Crystal, Method, Remark, Segregation energy from its most stable site in bulk Ru (negative if bound) [eV]
diffusion of Cu along the (11-24)[1-100] symmetric tilt GB in hcp Ru, DFT (r2SCAN), this method missed its lab check, -0.59